Calculated properties

We ran r2SCAN+rVV10 on GeBiTe2Se (C2, monoclinic) (remark: doubtful: it includes the strain energy of another functional's geometry) and found that its enthalpy of mixing ΔH_mix from the P-31m end members GeBiTe3 and GeBiSe3 is 7.552 meV/atom.